Calculated properties

According to r2SCAN meta-GGA, monoclinic NiCu$_5$ (space group Cm) has a field gradient Vzz (Ni) of 0.58 ×10²¹ V/m², a field gradient's asymmetry (Ni) of 0.19, a quadrupole coupling size (Ni) of 2.29 MHz and a highest NQR line (Ni) of 1.15 MHz.